compound	system	functional	remark	segregation energy from the film's middle (negative if favorable) [eV per Al]
free-standing (001) slab of polar orthorhombic (Pca21) HfO₂ with 6 cation layers	polar axis c, 1×2 cell, with 2 × (OH⁻ added on the positive face and H⁺ added on the negative face), doped with 1 Al for Hf and 1 F for O per 52 Å² cell, dopants in the outermost cation layer at the polarization's negative face	LDA on r²SCAN+rVV10 geometries	the same calculation in r2SCAN+rVV10 missed its lab check	-1.619
free-standing (100) slab of polar orthorhombic (Pca21) ZrO₂ with 6 cation layers	polar axis c, 1×2 cell, bare, doped with 1 Al for Zr and 1 interstitial H per 51 Å² cell, dopants in the outermost cation layer	LDA on r²SCAN+rVV10 geometries	the same calculation in r2SCAN+rVV10 missed its lab check; the doped film is only metastable; the doped film is only metastable with the dopants in the middle	-1.582